crystal  symmetry  method  remark  result  measured
B2 thallium monochloride  -  r2SCAN+D3  D3 may have made this false  highest Γ-point phonon frequency including LO-TO splitting 166 cm^-1; longitudinal-optical (LO) phonon frequency at the Brillouin zone center 166 cm^-1  zone-centre LO phonon 158 cm⁻¹ (infrared reflectivity oscillator fit)
orthorhombic potassium tetrathioantimonate  -  hybrid DFT (HSE06)  -  highest Γ-point phonon frequency including LO-TO splitting 400 cm^-1  -
B1 baria  -  r2SCAN0  -  highest Γ-point phonon frequency including LO-TO splitting 422 cm^-1; longitudinal-optical (LO) phonon frequency at the Brillouin zone center 422 cm^-1  zone-centre LO phonon 440 cm⁻¹
YbVO4  I41/amd  revPBE+D3  the same as without the splitting, since it is a metal in revPBE+D3  highest Γ-point phonon frequency including LO-TO splitting 882 cm^-1  -
bismuth tellurium iodide (BiTeI)  P3m1  r2SCANh  -  highest Γ-point phonon frequency including LO-TO splitting 155 cm^-1  -
1T-zirconium disulphide  -  r2SCAN+D4  -  highest Γ-point phonon frequency including LO-TO splitting 349 cm^-1  -
Na2Ti3O7  P21/m  HSE06+D3  -  highest Γ-point phonon frequency including LO-TO splitting 1007 cm^-1  -
EuF2  Fm-3m  B3LYP  -  highest Γ-point phonon frequency including LO-TO splitting 337 cm^-1; longitudinal-optical (LO) phonon frequency at the Brillouin zone center 337 cm^-1  zone-centre LO phonon 347 cm⁻¹ (fluorite, 298 K)
Ti3GeC2  P63/mmc  HSEsol  the same as without the splitting, since it is a metal in HSEsol  highest Γ-point phonon frequency including LO-TO splitting 713 cm^-1  -
1T-titanium(IV) selenide  -  revPBE+D3  the same as without the splitting, since it is a metal in revPBE+D3  highest Γ-point phonon frequency including LO-TO splitting 328 cm^-1  -
cubic silver orthomolybdate  -  DFT (LDA)  -  highest Γ-point phonon frequency including LO-TO splitting 846 cm^-1  -
Bi2Mo2O9  P21/c  BLYP  -  highest Γ-point phonon frequency including LO-TO splitting 891 cm^-1  -
Ti2InC MAX phase  -  PBE+D3  the same as without the splitting, since it is a metal in PBE+D3  highest Γ-point phonon frequency including LO-TO splitting 650 cm^-1  -
zirconium silicon sulfide (ZrSiS)  P4/nmm  DFT (PBEsol)  the same as without the splitting, since it is a metal in PBEsol  highest Γ-point phonon frequency including LO-TO splitting 363 cm^-1  -
LiYF4  I41/a  r2SCAN+D4  -  highest Γ-point phonon frequency including LO-TO splitting 592 cm^-1  -
alpha-molybdic anhydride  -  hybrid DFT (HSE06)  it relaxed far from the starting structure  highest Γ-point phonon frequency including LO-TO splitting 1103 cm^-1  -
MgFe2O4  Imma  r2SCAN+D4  with HSE06's ε∞  highest Γ-point phonon frequency including LO-TO splitting 748 cm^-1  -
mercury monochloride (HgCl)  I4/mmm  r2SCANh  -  highest Γ-point phonon frequency including LO-TO splitting 289 cm^-1  -
InTe  Fm-3m  MS2  the same as without the splitting, since it is a metal in MS2  highest Γ-point phonon frequency including LO-TO splitting 91.6 cm^-1  -
1T-VSe2  P-3m1  rVV10  the same as without the splitting, since it is a metal in rVV10  highest Γ-point phonon frequency including LO-TO splitting 308 cm^-1  -
KV4O10  Cmcm  DFT (PBE)  the same as without the splitting, since it is a metal in PBE  highest Γ-point phonon frequency including LO-TO splitting 1043 cm^-1  -
wurtzite BeO  P63mc  r2SCAN0  -  highest Γ-point phonon frequency including LO-TO splitting 1146 cm^-1  zone-centre LO phonon 1085 cm⁻¹ (wurtzite, single crystal, A1)
tetragonal bismuth(III) oxyiodide  -  HSEsol  -  highest Γ-point phonon frequency including LO-TO splitting 518 cm^-1  -
Nb2AlC MAX phase  P63/mmc  BLYP  the same as without the splitting, since it is a metal in BLYP  highest Γ-point phonon frequency including LO-TO splitting 589 cm^-1  -
sodium iridate (Na2IrO3)  C2/m  rev-vdW-DF2  the same as without the splitting, since it is a metal in rev-vdW-DF2  highest Γ-point phonon frequency including LO-TO splitting 530 cm^-1  -
wolframite-type magnesium wolframate  P2/c  DFT (LDA)  -  highest Γ-point phonon frequency including LO-TO splitting 920 cm^-1  -
Sn4As3  R-3m  vdW-DF3-opt2  the same as without the splitting, since it is a metal in vdW-DF3-opt2  highest Γ-point phonon frequency including LO-TO splitting 164 cm^-1  -
CsCl-type CsBr  Pm-3m  BLYP  -  highest Γ-point phonon frequency including LO-TO splitting 92.3 cm^-1; longitudinal-optical (LO) phonon frequency at the Brillouin zone center 92.3 cm^-1  zone-centre LO phonon 112 cm⁻¹ (infrared reflectivity oscillator fit)
zinc-blende ZnTe  -  RPBE  -  highest Γ-point phonon frequency including LO-TO splitting 187 cm^-1; longitudinal-optical (LO) phonon frequency at the Brillouin zone center 187 cm^-1  zone-centre LO phonon 210 cm⁻¹ (low temperature, from phonon peak separation, cathodoluminescence phonon replicas)
spinel zinc manganese oxide  -  PBE+U  -  highest Γ-point phonon frequency including LO-TO splitting 665 cm^-1  -
wurtzite gallium mononitride  P63mc  DFT (PBE)  -  highest Γ-point phonon frequency including LO-TO splitting 696 cm^-1  zone-centre LO phonon 91.2 meV (wurtzite, 300 K)
rock-salt rubidium bromide  -  RPBE  -  highest Γ-point phonon frequency including LO-TO splitting 107 cm^-1; longitudinal-optical (LO) phonon frequency at the Brillouin zone center 107 cm^-1  zone-centre LO phonon 127 cm⁻¹ (infrared reflectivity oscillator fit)